DFT results

With LAK on r2SCAN geometries, we obtain for α-Ga2O3 (R-3c) with Hf on 3.12% of the Ga sites (1.3×10²¹ cm⁻³) (periodic array of neutral dopants, at the undoped r2SCAN lattice, no spin-orbit coupling) (remark: the same calculation in HSE06 missed its lab check) a Fermi level above the valence band edge of 5.168 eV, an optical effective mass of the electrons of 0.449 m_e and a unscreened plasma energy of 2.00 eV.
With LAK on r2SCAN geometries, we obtain for MgZnO2 (Pmc21) with 6.25% of the Mg sites occupied by Zr (1.3×10²¹ cm⁻³) (neutral dopants arranged periodically in an ordered alloy, fixed undoped r2SCAN cell, without spin-orbit interaction) (remark: the same calculation in HSE06 missed its lab check) a Fermi level above the valence band edge of 4.335 eV, a rise of the absorption edge of 1.507 eV, an optical effective mass of the electrons of 0.613 m_e and a unscreened plasma energy of 2.44 eV.